According to HSE, KAl2(PO4)2F·4H2O (Pba2, orthorhombic) has a calculated direct band gap of 7.05 eV.
At the HSEsol level, Cu2MgSnS4 (I-42m) shows a volume per atom of 20.3 Å3/atom.
At the HSE06+D3 level, TlSe-type thallium indium ditelluride shows a formation energy of -0.44 eV/atom.
At the r²SCAN level, CuNaSe2 (Pnnm, orthorhombic) shows a formation energy of -0.60 eV/atom.
At the r²SCAN level, a PdHfAs(11-21) slab (P-62m, hexagonal) shows a surface energy σ of 1.08 J/m2.
At the r²SCAN level, ordered Mg0.8Hg0.2S (I4/m, tetragonal) shows a shear elastic modulus of 46 GPa and an E of 115 GPa.
At the PBEsol+DMFT at 600 K with a fixed double counting level, Al2CoMn (I4/mmm, tetragonal) (double counting: fixed, bands: pbesol, kelvin: 600) shows a DMFT magnetic-ion character of the band-edge states (lesser of the two edge values, 0 if there is no gap or a broad band defines it) of 0.00 %.
According to r²SCAN, Ga6Ti (P6_3/mmc, hexagonal) has a shear elastic modulus of 48 GPa and an E of 122 GPa.